GGA-PBEsol gives Hf0.5Zr0.5O2 (polar orthorhombic, Pca2_1) co-doped with Ga on 6.25% and Sc on 6.25% of cation sites, with charge-compensating vacancies on 3.12% of the O sublattice (cell and ions relaxed to zero stress, single Hf14Zr14Ga2Sc2O62 SQS cell) (remark: a more distorted form of the stress-free polar phase is lower) an average low-frequency dielectric constant at constant strain of 25.5, a clamped static relative permittivity along a (long axis) of 21.2, a clamped static relative permittivity along b of 25.5 and a static relative permittivity εr along the polar c-axis at constant strain of 29.8. r²SCAN+rVV10//rev-vdW-DF2 predicts that the surface reaction CH3C(C)CHC(CH2)CH2* + O* ⟶ CH3C(C)CC(CH2)CH2* + OH* on the Ru(10-15) slab (remark: not checked against measurements) has a reaction energy relative to isolated adsorbed species, without coadsorbate interactions of 0.49 eV.